| Formula | Symmetry | Case | Functional | Remark | Result |
|---|---|---|---|---|---|
| TiRu2MoN4 | P-3m1 | at 9 GPa | BLYP | - | N(E) within ~0.2 eV of E_F 0.793 states/eV per atom |
| TiPt3Al5 | Imm2 | +1% uniaxial strain along [100] | WC | - | N(E) within ~0.2 eV of E_F 0.590 states/eV per atom |
| orthorhombic Ti3NiGe2Si2 | Pmm2, no. 25 | - | rev-vdW-DF2 | - | N(E) within ~0.2 eV of E_F 0.549 states/eV per atom |
| cubic Ru3GaC | Pm-3m, no. 221 | using the Co3GaC cell parameters | DFT-r2SCAN | - | N(E) within ~0.2 eV of E_F 0.630 states/eV per atom; G_VRH 287.0 GPa; Young's modulus (Voigt–Reuss–Hill average) 757.8 GPa; stiffness matrix element C11 1284 GPa; stiffness matrix element C12 410.9 GPa; stiffness matrix element C44 215.3 GPa |
| tetragonal MgTiGa2 | P4/mmm, no. 123 | - | optB88-vdW | - | N(E) within ~0.2 eV of E_F 0.389 states/eV per atom; avg. Fermi velocity v_F 5.186 10⁵ m/s |
| orthorhombic MoPd4Ag | Pmmm, no. 47 | +2.4% equibiaxial strain in (010) | DFT-PBEsol | - | N(E) within ~0.2 eV of E_F 0.584 states/eV per atom; energy relative to the unstrained structure 11.19 meV per atom; mean in-plane normal stress in the tension-positive convention 4.796 GPa |
| AgCu4NiSn2 | Pm | - | DFT-PBEsol | - | N(E) within ~0.2 eV of E_F 0.384 states/eV per atom |
| FeCo8 | I4/mmm | -2% uniaxial strain along [110] | DFT-HSE06 | - | N(E) within ~0.2 eV of E_F 0.278 states/eV per atom; spin polarisation near the Fermi level -32.01 %; largest local spin magnetic moment μ_spin 3.259 Bohr magnetons |
| hcp Ru | P63/mmc | - | DFT-HSE06 | - | N(E) within ~0.2 eV of E_F 0.577 states/eV per atom; avg. Fermi velocity v_F 9.345 10⁵ m/s |
| monoclinic Fe5Ga | C2/m, no. 12 | ferromagnetic | DFT-r2SCAN | - | N(E) within ~0.2 eV of E_F 0.482 states/eV per atom; spin polarisation near the Fermi level -23.64 %; largest local spin magnetic moment μ_spin 2.734 Bohr magnetons |
| rhombohedral AuIn2Bi | R3m, no. 160 | - | r2SCAN+D4 | - | N(E) within ~0.2 eV of E_F 0.377 states/eV per atom; avg. Fermi velocity v_F 9.169 10⁵ m/s |
| hexagonal Fe6CGe2 | P-62m, no. 189 | - | DFT-HSE06 | doubtful: the cell isn't fully relaxed | N(E) within ~0.2 eV of E_F 0.482 states/eV per atom; spin polarisation near the Fermi level -46.09 %; largest local spin magnetic moment μ_spin 3.175 Bohr magnetons |
| NiAg2CuSn4 | C2/m | - | DFT-HSE06 | - | N(E) within ~0.2 eV of E_F 0.293 states/eV per atom |
| hexagonal YPt2Si | P63/mmc, no. 194 | - | optB88-vdW | - | N(E) within ~0.2 eV of E_F 0.435 states/eV per atom |
| tetragonal Cu3AsTe4 | I-42m, no. 121 | - | SOGGA | - | N(E) within ~0.2 eV of E_F 0.362 states/eV per atom |
| cubic Pb2FeNbO6 | Fm-3m, no. 225 | +1.6% axial strain in the [110] direction | DFT-PBEsol | not the ground state; doubtful: two programs disagree under PBEsol | N(E) within ~0.2 eV of E_F 0.192 states/eV per atom |
| cubic Ba2IrO6 | Fm-3m, no. 225 | +1.5% equibiaxial strain in (110) | TM | - | N(E) within ~0.2 eV of E_F 0.647 states/eV per atom |
| tetragonal FeIr6Cu | P4/mmm, no. 123 | - | DFT-PBEsol | - | N(E) within ~0.2 eV of E_F 1.390 states/eV per atom; spin polarisation near the Fermi level 19.15 %; largest local spin magnetic moment μ_spin 2.103 Bohr magnetons; atomic orbital magnetic moment (most magnetic element) 0.113 Bohr magnetons; G_VRH 163.7 GPa; Young's modulus (Voigt–Reuss–Hill average) 396.6 GPa |
| CaFe2C2 | I4/mmm | - | DFT-r2SCAN | - | N(E) within ~0.2 eV of E_F 0.504 states/eV per atom |
| trigonal Fe2Ga | P-3m1, no. 164 | - | revTPSS | - | N(E) within ~0.2 eV of E_F 0.459 states/eV per atom; avg. Fermi velocity v_F 5.318 10⁵ m/s; spin polarisation near the Fermi level -20.63 %; largest local spin magnetic moment μ_spin 2.343 Bohr magnetons |
| rhombohedral SrBiSeS | R3m, no. 160 | - | mBEEF | - | N(E) within ~0.2 eV of E_F 0.543 states/eV per atom; avg. Fermi velocity v_F 3.763 10⁵ m/s |
| Hf2Nb2B3 | C2/m | -1% biaxial strain in the (001) plane | DFT-PBEsol | - | N(E) within ~0.2 eV of E_F 0.474 states/eV per atom; energy relative to the unstrained structure 3.285 meV per atom; mean in-plane normal stress in the tension-positive convention -3.386 GPa |
| orthorhombic Sr2Mn4Si3Ge | Amm2, no. 38 | - | BEEF-vdW | - | N(E) within ~0.2 eV of E_F 0.541 states/eV per atom; spin polarisation near the Fermi level -29.40 %; largest local spin magnetic moment μ_spin 2.107 Bohr magnetons |
| tetragonal V3PdCu | I4mm, no. 107 | ε_biax = +3% in the (001) plane, all other strains zero | MS1 | - | N(E) within ~0.2 eV of E_F 0.836 states/eV per atom |
| orthorhombic Pd3S | Cmcm, no. 63 | -3% axial strain in the [100] direction | HISS | - | N(E) within ~0.2 eV of E_F 0.165 states/eV per atom |
| tetragonal TiPt2Al5 | I4/mmm, no. 139 | - | DFT-r2SCAN | - | N(E) within ~0.2 eV of E_F 0.286 states/eV per atom |
| monoclinic La3Cd2Sn4 | C2/m, no. 12 | - | r2SCAN+rVV10 | - | N(E) within ~0.2 eV of E_F 0.436 states/eV per atom |
| orthorhombic Mn3AlB4 | Pmmm, no. 47 | - | DFT (LDA) | - | N(E) within ~0.2 eV of E_F 0.480 states/eV per atom; spin polarisation near the Fermi level 14.73 %; largest local spin magnetic moment μ_spin 1.353 Bohr magnetons; magnetocrystalline anisotropy energy (positive for an easy axis) 0.016 meV per atom; volumetric magnetocrystalline anisotropy K_mc (positive for easy axis, negative for easy plane) 0.309 MJ/m³; atomic orbital magnetic moment (most magnetic element) -0.002 Bohr magnetons |
| cubic WCoSi | F-43m, no. 216 | - | WC | - | N(E) within ~0.2 eV of E_F 1.411 states/eV per atom; avg. Fermi velocity v_F 2.225 10⁵ m/s |
| Au3AgPb4 | R3 | on the lattice of Au3AgSn4 | DFT-PBEsol | - | N(E) within ~0.2 eV of E_F 0.395 states/eV per atom |
| orthorhombic TiPtGe2 | Pmc21, no. 26 | +1.5% axial strain in the [010] direction | DFT-r2SCAN | - | N(E) within ~0.2 eV of E_F 0.537 states/eV per atom |
| tetragonal Cr4Ga | I4/m, no. 87 | - | HSEsol+SOC | - | N(E) within ~0.2 eV of E_F 0.460 states/eV per atom |